DFT results

DFT-r2SCAN predicts that Be2MgGd2Si2O10 (P2_1/c, monoclinic) (remark: the magnetic order is undecided) has a net moment of 0.00 μB/atom. DFT-r2SCAN gives V3Ta3C (P4/mmm, tetragonal) a net moment of 0.00 μB/atom. DFT-r2SCAN gives V9CN8 (P-6m2, hexagonal) a net moment of 0.00 μB/atom. DFT-r2SCAN gives Hf3TaNi2 (Fd-3m) a net moment of 0.00 μB/atom. DFT-HSE06 predicts that Pb2OF2 (P4_2/nmc, tetragonal) has a net moment of 0.00 μB/atom. rev-vdW-DF2 gives SiS2 (R3m) a net moment of 0.00 μB/atom. SCAN predicts that Mo2CrBa2KO9 (P-3m1, trigonal) has a net moment of 0.07 μB/atom. DFT-r2SCAN gives Cu3SiAsSe3 (Pmn21) a net moment of 0.00 μB/atom. DFT-r2SCAN gives GaSmSb2 (C222_1, orthorhombic) (remark: 4f moments left out) a net moment of 0.00 μB/atom. DFT-r2SCAN gives PbBa2 (Fm-3m, cubic) a net moment of 0.00 μB/atom. r2SCAN+rVV10 gives Ga2Ir6B (I4/m, tetragonal) a net moment of 0.00 μB/atom. r2SCAN+rVV10 gives CdGeTe2 (Pnma, orthorhombic) a net moment of 0.00 μB/atom. r2SCAN+rVV10 gives KSbS2 (Cc, monoclinic) a net moment of 0.00 μB/atom. r2SCAN+U gives W3Ta2OsGa2Mg2Sr4Ba6O30 (P3m1, trigonal) a net moment of 0.00 μB/atom. DFT-r2SCAN predicts that Sn4Cu4MgLu3 (P-43m, cubic) has a net moment of 0.00 μB/atom. r2SCAN+rVV10 gives Au3AsS3 (P-43m, cubic) a net moment of 0.00 μB/atom. r2SCANh predicts that BiSbB6O12 (P2, monoclinic) has a net moment of 0.00 μB/atom. r2SCAN+rVV10 predicts that Mo8Hg3Se16 (R3m, rhombohedral) has a net moment of 0.00 μB/atom. DFT-r2SCAN gives Al2CTe (P4_12_12, tetragonal) a net moment of 0.00 μB/atom. r2SCAN+U gives CuMn2P2N5 (Cmc21) a net moment of 0.00 μB/atom. DFT-HSE06 predicts that HgGaAlSiAs4 (P222) has a net moment of 0.00 μB/atom. r2SCAN+U predicts that V2TaLa3O9 (P2_1/c, monoclinic) has a net moment of 0.00 μB/atom. DFT-PBEsol gives Be2Ir2Ba (I4/mmm, tetragonal) a net moment of 0.00 μB/atom. DFT-r2SCAN predicts that Ir3Ge7 (Im-3m, cubic) has a net moment of 0.00 μB/atom.